Computed values

CrMn3Te4 (P-3m1) was studied in DFT-PBE (remark: not the ground state), where its mean density of states in a window of roughly ±0.2 eV centred on EF equals 0.868 states/eV per atom, its degree of spin polarisation around EF equals -15.03 % and its largest atomic spin magnetic moment equals 3.524 μ_B. Within DFT (LDA), a (10-10) film of TaMo3N4 (about 7 Å thick, with C for the outermost N) is found to have a mean density of states in a window of roughly ±0.2 eV centred on EF of 0.520 states/eV per atom. Within DFT-PBEsol, the (110) surface of LiAg2Ga (Fm-3m) (4.4 Å film) (remark: doubtful) is found to have a mean density of states in a window of roughly ±0.2 eV centred on EF of 0.363 states/eV per atom. Ti2NO (R-3m) was studied in DFT (LDA), where its mean density of states in a window of roughly ±0.2 eV centred on EF equals 0.404 states/eV per atom and its average Fermi velocity equals 5.365 10⁵ m/s. Within DFT-PBE, tin monocarbide (P3m1) is found to have a mean density of states in a window of roughly ±0.2 eV centred on EF of 0.110 states/eV per atom. Within DFT (LDA), MgPb (Pmma) is found to have a mean density of states in a window of roughly ±0.2 eV centred on EF of 0.409 states/eV per atom and an average Fermi velocity of 11.81 10⁵ m/s. Within DFT-r2SCAN, a slab model of the (110) surface of MnCoAl2 (with a thickness of about 8 Å) is found to have a mean density of states in a window of roughly ±0.2 eV centred on EF of 0.453 states/eV per atom, a degree of spin polarisation around EF of -38.94 % and a largest atomic spin magnetic moment of 3.407 μ_B. Within PBEsol+D3(BJ), the (11-20) AuZn surface (P6_3/mmc) (slab thickness = 8.1 Å) is found to have a mean density of states in a window of roughly ±0.2 eV centred on EF of 0.264 states/eV per atom.